r2SCAN meta-GGA gives an O atom (bonded to 2 In and 1 Ga; 3.51 Å from the defect) at an O vacancy holding two H (charge 0; as two H on metals; the missing O was bonded to 3 In and 1 Zn; nearest metals In at 1.8 Å, Zn at 2.0 Å, In at 2.2 Å, In at 2.6 Å and Ga at 3.5 Å) in InGaZnO₄ (amorphous) (remark: not checked against measurements; a learned potential made the glass; includes a lasting rearrangement of the glass; with the core hole its sign may differ) an initial-state oxygen 1s core-electron binding energy minus its mean value in the film without defects of -0.33 eV and an initial-state oxygen 1s core-electron binding energy minus that of the same atom without the defect of -0.23 eV. r2SCAN meta-GGA gives an O atom (bonded to 3 In; 2.63 Å from the defect) at interstitial H (charge -1; as H on metal; nearest metals In at 1.9 Å, In at 2.1 Å, In at 3.0 Å, Zn at 3.3 Å and Ga at 3.6 Å) in amorphous indium gallium zinc oxide with an atomic ratio of In:Ga:Zn = 4:2:3 (remark: not checked against measurements; a learned potential made the glass; usually not the lowest form at this charge; without the cell's charged background, about 0.2 eV higher per unit of positive charge; with the core hole its sign may differ) an initial-state oxygen 1s core-electron binding energy minus its mean value in the film without defects of -0.67 eV and an initial-state oxygen 1s core-electron binding energy minus that of the same atom without the defect of -0.39 eV. r2SCAN meta-GGA predicts that an O atom (bonded to 2 Ga and 2 Zn; 2.82 Å from the defect) at an O vacancy holding one H (charge +1; as H on metal; the missing O was bonded to 1 In and 2 Ga; nearest metals In at 1.9 Å, Ga at 2.4 Å, Ga at 2.7 Å, Zn at 3.2 Å and Zn at 3.3 Å) in amorphous indium gallium zinc oxide with an atomic ratio of In:Ga:Zn = 2:1:1 (remark: not checked against measurements; a learned potential made the glass; without the cell's charged background, about 0.2 eV higher per unit of positive charge; with the core hole its sign may differ) has an initial-state oxygen 1s core-electron binding energy minus its mean value in the film without defects of 0.68 eV and an initial-state oxygen 1s core-electron binding energy minus that of the same atom without the defect of 0.19 eV. r2SCAN meta-GGA predicts that an O atom (bonded to 3 In and 1 Zn; 3.41 Å from the defect) at interstitial H (charge +1; as a hydroxyl; nearest metals Zn at 2.3 Å, Zn at 2.5 Å, In at 2.6 Å, Zn at 2.9 Å and In at 2.9 Å) in amorphous In-Zn oxide (In:Zn = 1:1) (remark: not checked against measurements; a learned potential made the glass; without the cell's charged background, about 0.2 eV higher per unit of positive charge; with the core hole its sign may differ) has an initial-state oxygen 1s core-electron binding energy minus its mean value in the film without defects of 0.28 eV and an initial-state oxygen 1s core-electron binding energy minus that of the same atom without the defect of 0.00 eV. r2SCAN meta-GGA gives an O atom (bonded to 1 In and 3 Zn; 3.86 Å from the defect) at interstitial H (charge +1; as a hydroxyl; nearest metals Zn at 2.5 Å, Zn at 2.5 Å, Zn at 2.5 Å, Zn at 2.6 Å and Zn at 2.7 Å) in amorphous oxide of In and Zn in the atomic ratio 1:3 (remark: not checked against measurements; a learned potential made the glass; without the cell's charged background, about 0.2 eV higher per unit of positive charge; with the core hole its sign may differ) an initial-state oxygen 1s core-electron binding energy minus its mean value in the film without defects of -0.16 eV and an initial-state oxygen 1s core-electron binding energy minus that of the same atom without the defect of -0.01 eV. r2SCAN meta-GGA predicts that an O atom (bonded to 1 Ga and 2 Zn; 2.88 Å from the defect) at an O vacancy holding one H (charge +1; as H on metal; the missing O was bonded to 1 In, 1 Ga and 2 Zn; nearest metals Zn at 1.9 Å, Ga at 1.9 Å, In at 2.2 Å, Zn at 2.4 Å and In at 3.4 Å) in amorphous indium gallium zinc oxide with an atomic ratio of In:Ga:Zn = 1:1:2 (remark: not checked against measurements; a learned potential made the glass; without the cell's charged background, about 0.2 eV higher per unit of positive charge; with the core hole its sign may differ) has an initial-state oxygen 1s core-electron binding energy minus its mean value in the film without defects of -0.21 eV and an initial-state oxygen 1s core-electron binding energy minus that of the same atom without the defect of 0.13 eV. r2SCAN meta-GGA gives an O atom (neighbours Ga at 1.87 Å (which has 5 O), Ga at 1.89 Å (5 O), Ga at 1.89 Å (4 O); 2.71 Å from the defect) at an O vacancy (charge +2; the missing O was bonded to 3 Ga; nearest metals Ga at 1.9 Å, Ga at 2.1 Å, Ga at 2.3 Å, Ga at 3.0 Å and Ga at 3.1 Å) in Ga₂O₃ (amorphous) (remark: not checked against measurements; a learned potential made the glass; includes a lasting rearrangement of the glass; without the cell's charged background, about 0.2 eV higher per unit of positive charge; with the core hole its sign may differ) an initial-state oxygen 1s core-electron binding energy minus its mean value in the film without defects of 0.26 eV and an initial-state oxygen 1s core-electron binding energy minus that of the same atom without the defect of -0.41 eV. r2SCAN meta-GGA gives an O atom (bonded to 3 In; 3.59 Å from the defect) at an O vacancy (charge 0; the missing O was bonded to 3 In; nearest metals In at 1.7 Å, In at 2.1 Å, In at 2.1 Å, In at 3.1 Å and In at 3.6 Å) in amorphous indium gallium zinc oxide with an atomic ratio of In:Ga:Zn = 10:1:1 (remark: not checked against measurements; a learned potential made the glass; with the core hole its sign may differ) an initial-state oxygen 1s core-electron binding energy minus its mean value in the film without defects of -0.21 eV and an initial-state oxygen 1s core-electron binding energy minus that of the same atom without the defect of 0.19 eV. r2SCAN meta-GGA predicts that an O atom (bonded to 2 In and 1 Ga; to 3 In and 1 Ga without the defect; 3.88 Å from the defect) at interstitial H (charge -1; as a hydroxyl; nearest metals Zn at 2.4 Å, Zn at 2.5 Å, Ga at 2.5 Å, Zn at 2.8 Å and In at 3.1 Å) in amorphous indium gallium zinc oxide with an atomic ratio of In:Ga:Zn = 1:3:2 (remark: not checked against measurements; a learned potential made the glass; metals trap two of the electrons, and in HSE06 such forms are almost never as stable as charge +1; includes a lasting rearrangement of the glass; without the cell's charged background, about 0.2 eV higher per unit of positive charge; with the core hole its sign may differ) has an initial-state oxygen 1s core-electron binding energy minus its mean value in the film without defects of 0.08 eV and an initial-state oxygen 1s core-electron binding energy minus that of the same atom without the defect of -0.12 eV.